Crystal	Symmetry	Theory	Result
NaTl2SbCl6	No. 14	r2SCAN+rVV10	hole effective mass mh* at 12° from the (001) normal 3.9 m_e; b-axis hole mass mh,b 4.4 m_e; effective mass of holes at 12° to the a-axis 11 m_e
Ca6AgIn5	No. 10	DFT (r2SCAN)	ρλ figure of merit along the worst transport axis 19.1 ×10⁻¹⁶ Ω m²
FrRbAg2F5	No. 123	hybrid DFT (HSE06)	calculated band-gap energy 0.00 eV
C6H6BrN5	No. 4	r2SCAN+rVV10	average volume of carbon atoms by Bader partitioning 9.8 Å3; average volume of hydrogen atoms by Bader partitioning 4.7 Å3; average volume of nitrogen atoms by Bader partitioning 13.7 Å3; average volume of bromine atoms by Bader partitioning 43.3 Å3
VIr2Pd	Ama2	DFT (r2SCAN)	interband part of Im ε(ω) at a photon energy of 3 eV 28; interband part of Im ε(ω) at a photon energy of 5 eV 8.6
LiVCoAl	No. 216	r2SCAN with spin–orbit coupling	spin splitting ΔEVB 2 meV; conduction-band spin splitting 0.00 meV
LaFeIrSi2	No. 119	DFT (r2SCAN)	net spin moment 0.00 μ_B/atom
Ni5PtZn6	No. 65	DFT (r2SCAN)	Ni 3d partial density of states at the Fermi level per eV per Ni atom 0.31; Pt 5d partial density of states at the Fermi level per eV per Pt atom 0.14; Zn 3d partial density of states at the Fermi level per eV per Zn atom 0.009